{"formula": "ZnInPO", "sg": "Pmc21", "xc": "DFT-r2SCAN", "N(E) within ~0.4 eV of E_F [states/eV per atom]": 0.075}
{"formula": "Sc-Au-Cd compound Sc2AuCd", "sg": "P4/mmm", "xc": "DFT-r2SCAN", "N(E) within ~0.4 eV of E_F [states/eV per atom]": 0.766}
{"formula": "yttrium germanide YGe2", "sg": "P6/mmm", "xc": "r2SCAN+D3(BJ)+SOC", "N(E) within ~0.4 eV of E_F [states/eV per atom]": 0.441}
{"formula": "Mg-Hf-Zr-Pd compound MgHfZrPd", "sg": "P4mm", "xc": "MS-PBEl", "N(E) within ~0.4 eV of E_F [states/eV per atom]": 0.569}